DFT results

Cs2CaLa2Ti4O13 (Cmc2_1, orthorhombic); r²SCAN; ΔEf: -3.32 eV atom⁻¹
bixbyite In2O3; r²SCAN; ΔEf: -1.85 eV atom⁻¹; vs measured: formation enthalpy -926 kJ/mol, or -1.92 eV/atom (C-M2O3 type, 298 K)
Ti-V-Tc compound TiV2Tc2 (P4/mmm, tetragonal); r²SCAN; ΔEf: -0.46 eV atom⁻¹
lanthanum bismuth arsenide La4BiAs3 (I4/mmm, tetragonal); r2SCAN+rVV10; ΔEf: -1.66 eV atom⁻¹
Sc15Ru8IrPt7Si (Cm); GGA-PBEsol; ΔEf: -0.91 eV atom⁻¹
cesium hafnium nitride Cs3Hf12N16 (P-6, hexagonal); r2SCAN+rVV10; ΔEf: -1.70 eV atom⁻¹
lanthanum cerium nitride La6Ce3N10 (R3m, rhombohedral); r²SCAN; ΔEf: -1.55 eV atom⁻¹
Sc2Ta2AlC2Cl (P63/mmc); r²SCAN; ΔEf: -0.98 eV atom⁻¹